With r²SCAN+D3(BJ)-ATM, we obtain for Ba3In2O6 (space group I4/mmm) (-1% biaxial strain in the (110) plane) a ⟨ε$_∞$⟩ of 4.252 and a n$_{avg}$ (long-wavelength limit, mean over directions) of 2.062.